{"compound": "tetragonal VTaNb2N4", "space_group": "P4/mmm", "method": "SevenNet-0 (machine-learned potential)", "Hill-averaged shear modulus GH [GPa]": 33.51, "Hill Young's modulus EH [GPa]": 95.23, "elastic constant C11 [GPa]": 430.6, "elastic constant C12 [GPa]": 377.2, "elastic constant C13 [GPa]": 224.1, "elastic constant C33 [GPa]": 152.6}
{"compound": "orthorhombic LiGeNO", "space_group": "Pca21", "method": "MACE-MPA-0 (machine-learned potential)", "Hill-averaged shear modulus GH [GPa]": 58.23, "Hill Young's modulus EH [GPa]": 141.4, "νH": 0.214, "polycrystalline longitudinal sound velocity [km/s]": 6.325, "transverse elastic wave velocity in the polycrystal [km/s]": 3.813, "ΘD (elastic) [K]": 558.4}
{"compound": "monoclinic CaLa2HfO6", "space_group": "P21/c", "method": "MACE-MPA-0 (machine-learned potential)", "Hill-averaged shear modulus GH [GPa]": 60.69, "Hill Young's modulus EH [GPa]": 157.8}
{"compound": "chalcopyrite MgSiP2", "method": "SevenNet-0 (machine-learned potential)", "Hill-averaged shear modulus GH [GPa]": 25.44, "Hill Young's modulus EH [GPa]": 68.11, "elastic constant C11 [GPa]": 105.9, "elastic constant C12 [GPa]": 61.55, "elastic constant C13 [GPa]": 57.55, "elastic constant C33 [GPa]": 78.33}
{"compound": "orthorhombic PtCo4Al7", "space_group": "Pmmm", "method": "SevenNet-l3i5 (machine-learned potential)", "Hill-averaged shear modulus GH [GPa]": 64.43, "Hill Young's modulus EH [GPa]": 167.6}
{"compound": "trigonal ordered CdS0.5Se0.5", "space_group": "P3m1", "method": "GGA-PBEsol", "Hill-averaged shear modulus GH [GPa]": 16.55, "Hill Young's modulus EH [GPa]": 45.28, "elastic constant C11 [GPa]": 80.72, "elastic constant C12 [GPa]": 48.89, "elastic constant C13 [GPa]": 41.11}
{"compound": "trigonal ordered Cd0.5Hg0.5S0.5Se0.5", "space_group": "P3m1", "method": "PET-OMat-S (machine-learned potential)", "Hill-averaged shear modulus GH [GPa]": 14.87, "Hill Young's modulus EH [GPa]": 40.34, "elastic constant C11 [GPa]": 66.94, "elastic constant C12 [GPa]": 39.58, "elastic constant C13 [GPa]": 32.21, "elastic constant C33 [GPa]": 79.62}
{"compound": "hexagonal CdTe", "method": "Stillinger-Weber (force field)", "Hill-averaged shear modulus GH [GPa]": 19.94, "Hill Young's modulus EH [GPa]": 51.76, "elastic constant C11 [GPa]": 70.58, "elastic constant C12 [GPa]": 30.35, "elastic constant C13 [GPa]": 26.95, "elastic constant C33 [GPa]": 73.99, "observed": "CdTe (F-43m): shear modulus = 13.9 GPa (polycrystal), Young's modulus = 38.1 GPa (literature aggregate value)"}
{"compound": "wurtzite GaAs", "space_group": "P63mc", "method": "PET-MAD-S 1.6 (machine-learned potential)", "Hill-averaged shear modulus GH [GPa]": 40.26, "Hill Young's modulus EH [GPa]": 99.68, "elastic constant C11 [GPa]": 122.6, "elastic constant C12 [GPa]": 40.50, "elastic constant C13 [GPa]": 25.59, "elastic constant C33 [GPa]": 141.8, "observed": "GaAs (F-43m): Young's modulus = 117 GPa; GaAs (zincblende, F-43m): shear modulus = 48.8 GPa (isotropic polycrystal average)"}
{"compound": "trigonal ordered Ga0.5Al0.5As0.5Sb0.5", "space_group": "P3m1", "method": "PET-MAD-S 1.6 (machine-learned potential)", "Hill-averaged shear modulus GH [GPa]": 33.98, "Hill Young's modulus EH [GPa]": 85.63, "elastic constant C11 [GPa]": 108.6, "elastic constant C12 [GPa]": 41.23, "elastic constant C13 [GPa]": 26.25, "elastic constant C33 [GPa]": 130.6}
{"compound": "orthorhombic NbZr2MoB8", "space_group": "Pmmm", "method": "PET-OMat-S (machine-learned potential)", "Hill-averaged shear modulus GH [GPa]": 199.7, "Hill Young's modulus EH [GPa]": 474.4, "νH": 0.188, "polycrystalline longitudinal sound velocity [km/s]": 8.900, "transverse elastic wave velocity in the polycrystal [km/s]": 5.518, "ΘD (elastic) [K]": 850.5}
{"compound": "orthorhombic tridymite (SiO2)", "space_group": "C2221", "method": "non-SCC DFTB (tight binding)", "Hill-averaged shear modulus GH [GPa]": 27.78, "Hill Young's modulus EH [GPa]": 56.14, "observed": "SiO2 (amorphous): Young's modulus = 73 GPa (bulk); SiO2 (amorphous, silica glass): shear modulus = 31.2 GPa"}
{"compound": "orthorhombic PbGeO3", "space_group": "Cmcm", "method": "r2SCAN+rVV10", "Hill-averaged shear modulus GH [GPa]": 71.58, "Hill Young's modulus EH [GPa]": 179.9, "νH": 0.256}
{"compound": "tetragonal Cd6SnSe7", "space_group": "I4/mmm", "method": "PET-OMat-S (machine-learned potential)", "Hill-averaged shear modulus GH [GPa]": 27.48, "Hill Young's modulus EH [GPa]": 70.83, "elastic constant C11 [GPa]": 90.00, "elastic constant C12 [GPa]": 41.93, "elastic constant C13 [GPa]": 35.06, "elastic constant C33 [GPa]": 99.16}
{"compound": "rhombohedral ZnSiN2", "space_group": "R3m", "method": "PET-OMAD-S (machine-learned potential)", "Hill-averaged shear modulus GH [GPa]": 91.39, "Hill Young's modulus EH [GPa]": 234.8, "elastic constant C11 [GPa]": 326.0, "elastic constant C12 [GPa]": 114.3, "elastic constant C13 [GPa]": 97.71, "elastic constant C33 [GPa]": 363.1}
{"compound": "trigonal ZrMoN2", "space_group": "P-3m1", "method": "SevenNet-l3i5 (machine-learned potential)", "Hill-averaged shear modulus GH [GPa]": 87.49, "Hill Young's modulus EH [GPa]": 241.4, "elastic constant C11 [GPa]": 411.3, "elastic constant C12 [GPa]": 239.7, "elastic constant C13 [GPa]": 320.6, "elastic constant C33 [GPa]": 496.6}